Simulation summary

| Compound | Symmetry | Method | Result |
|---|---|---|---|
| Tb2Ni2Sn | P4/mbm | r²SCAN | Tb 5d projected DOS at the Fermi level (states/eV per Tb atom) 0.56; Ni 3d projected DOS at the Fermi level (states/eV per Ni atom) 0.38; Sn 5s projected DOS at the Fermi level (states/eV per Sn atom) 0.028; Sn 5p projected DOS at the Fermi level (states/eV per Sn atom) 0.38 |
| HfRh2Pt | P4/mmm | r²SCAN | ΔEf -0.95 eV/atom |
| In(NH3)(NH2)F2 | No. 14 | r2SCAN+rVV10 | mean net atomic charge of In from Bader analysis 1.95 e; mean net atomic charge of N from Bader analysis -1.29 e; mean net atomic charge of H from Bader analysis 0.45 e; mean net atomic charge of F from Bader analysis -0.80 e |
| SrI2·6H2O | No. 150 | r2SCAN+rVV10 | conduction-band effective mass 0.39 m₀ |